Computed values

TaNbSn4 [I4/mcm], As substituting for Sn, 1 in 16 / r²SCAN+SOC / density of states within about 0.4 eV of the Fermi energy 0.509 states/eV per atom
Ti2Pt9Zn [P4/mmm], Ir substituting for Pt (site 4 of 4), 1 in every 18 substituted / r2SCAN / density of states within about 0.4 eV of the Fermi energy 0.507 states/eV per atom
PtNb2Se6 [C2/m], neutral Se vacancy defect (site 1 of 3), 27-atom host supercell / r²SCAN+D3(BJ) / density of states within about 0.4 eV of the Fermi energy 0.296 states/eV per atom
tetrataenite (NiFe) / r²SCAN+rVV10 / density of states within about 0.4 eV of the Fermi energy 0.608 states/eV per atom / spin polarization P close to the Fermi level -58.20 % / maximum spin magnetic moment on a single atom 2.946 μB / orbital magnetic moment of the most magnetic element 0.044 μB; vs lab value: Fe0.5Ni0.5 (alloy, Fm-3m): ordered moment = 2.6 μB (for Fe, neutron diffraction and magnetometry)
Nb5W [Cmmm], neutral W on the Nb site (next to 8 Nb), 24-atom host supercell / HISS / density of states within about 0.4 eV of the Fermi energy 0.972 states/eV per atom
Zr3GeN [Cmcm], C substituting for N, 1 in every 6 substituted / HSE06 / density of states within about 0.4 eV of the Fermi energy 0.369 states/eV per atom
Fe3IrSi4 [R3] / HSE06 / density of states within about 0.4 eV of the Fermi energy 0.201 states/eV per atom / spin polarization P close to the Fermi level 4.90 % / maximum spin magnetic moment on a single atom 1.906 μB
La3Rh2Ga3 [P-62m] / r2SCAN (remark: doubtful: this method may have relaxed the cell to another structure than the given one) / density of states within about 0.4 eV of the Fermi energy 0.817 states/eV per atom / highest Gamma-point phonon wavenumber of the calculated cell 199.7 1/cm
Sc6AsS5 [C2/m] / vdW-DF2 / density of states within about 0.4 eV of the Fermi energy 0.545 states/eV per atom
Ir2AuZn4 [Cmmm], Cd substituting for Zn (11-fold site), 1 in 16 / r²SCAN+SOC / density of states within about 0.4 eV of the Fermi energy 0.309 states/eV per atom
ZrNiBi [F-43m], Pt substituting for Ni, 1 in every 8 substituted / BEEF-vdW / density of states within about 0.4 eV of the Fermi energy 0.758 states/eV per atom
RuNi7 [Fm-3m], Ir substituting for Ru, 1 in 4 / r2SCAN / density of states within about 0.4 eV of the Fermi energy 1.111 states/eV per atom / spin polarization P close to the Fermi level -64.89 % / cell spin magnetic moment 27.98 μB / maximum spin magnetic moment on a single atom 1.538 μB